Simulation summary

Calculations on MnFe2Ni3 (Pmmm) with GGA-PBE yield a density of states within about 0.2 eV of the Fermi level of 1.047 states/eV per atom, a spin polarisation near the Fermi level of 28.19 % and a largest spin moment on one atom of 2.446 μB. Calculations on TaWCN (Pmm2) (+3% uniaxial strain along [001], other dimensions held) with r2SCAN meta-GGA yield a density of states within about 0.2 eV of the Fermi level of 0.090 states/eV per atom. Calculations on Cu2PbGeO4 (P-3m1) (at 4 GPa) with GGA-PBE yield a density of states within about 0.2 eV of the Fermi level of 0.384 states/eV per atom. With r2SCAN meta-GGA, we obtain for Fe3GaBi intermetallic (R-3m) (+1.6% biaxial strain in the (0001) plane) a density of states within about 0.2 eV of the Fermi level of 0.525 states/eV per atom, a spin polarisation near the Fermi level of -25.20 % and a largest spin moment on one atom of 2.621 μB.